DFT results

Within r2SCAN, ScCo2Al (Fm-3m) (remark: without LO-TO splitting) is found to have a maximum zone-center phonon frequency (no LO-TO splitting) of 337 cm^-1.
Within r2SCAN, GaAlP₂ (P4̄m2) (ε_biax = +0.5% in the (001) plane) (remark: without LO-TO splitting) is found to have a maximum zone-center phonon frequency (no LO-TO splitting) of 438 cm^-1.